First-principles data

GeReS3 (P2_1/c, monoclinic) | vdW-DF-cx | net magnetic moment μ: 0.0 μ_B/atom